Calculated properties

formula, system, theory, remark, result
gaseous Ru(EtCp)(CO), name: carbonyl(ethylcyclopentadienyl)ruthenium, binary-encounter-Bethe (BEB) theory on G0W0 levels//ωB97X-D3(BJ), not checked against measurements, "electron-impact ionization rate coefficient (Maxwellian electrons, kT = 2 eV) 1.9e-15 m³/s; electron-impact ionization rate coefficient (Maxwellian electrons, kT = 3 eV) 1e-14 m³/s; electron-impact ionization rate coefficient (Maxwellian electrons, kT = 5 eV) 5.1e-14 m³/s; electron-impact ionization rate coefficient (Maxwellian electrons, kT = 10 eV) 2.2e-13 m³/s"
bare Rh(111), "Cl atom (bonded to 3 Rh of the surface; one of 2 alike) of the adsorbed product of the step TiCl3* → TiCl2* + Cl* (earlier: TiCl4 dissociates at its bond to Cl), coverage 1.01 per nm²", PBEsol ΔSCF on r2SCAN+rVV10 geometries, "its lab check passed, but had no case like this; the product may have lower forms", "core-level Cl 2p3/2 binding energy (from the Fermi level, calibrated to one measured line) 198.70 eV"